Zn2CdHgS3Se (Amm2, no. 38), +2.25% biaxial strain in the (100) plane by GGA-PBEsol → volume 23.3 Å³ per atom
InGaPBi (P2221, no. 17) by PET-OMAD-S (machine-learned potential) (remark: without LO-TO splitting) → highest zone-center phonon frequency 293 cm⁻¹
Zn4S3Te (R3m, no. 160), -3% uniaxial strain along [0001] by PET-OMAD-S (machine-learned potential) → volume 20.9 Å³ per atom
ScPtP (P-6m2, no. 187) by r²SCAN (remark: without LO-TO splitting) → highest zone-center phonon frequency 353 cm⁻¹
TaMoSe2Te2 (P3m1, no. 156), -1.6% biaxial strain in the (0001) plane by DFT-LDA → density of states within about 0.2 eV of the Fermi level 0.530 states/eV per atom
TaTiNbAu (P4mm, no. 99) by SOGGA11 → density of states within about 0.2 eV of the Fermi level 0.943 states/eV per atom, mean Fermi velocity 3.430 10⁵ m/s
Ti4ZnInN2 (P-6m2, no. 187) by MACE-MPA-0 (machine-learned potential) → formation energy -1.09 eV per atom
SrYAu2Ga2 (P-3m1, no. 164) by PET-OMat-S (machine-learned potential) (remark: without LO-TO splitting) → highest zone-center phonon frequency 175 cm⁻¹